Computed values

Task: estimate the PBEsol+DMFT result for Ni₃As₂Te₂ [C2/m, #12].
Answer: largest lasting moment of a d shell in the paramagnet 0.085 μB, largest instantaneous moment of a d shell 1.006 μB and mass enhancement of the quasiparticles 1.208